MACE-MPA-0 (machine-learned potential) predicts that Cs5CuBi2 in R-3m has a V/N of 48.6 Å^3/atom.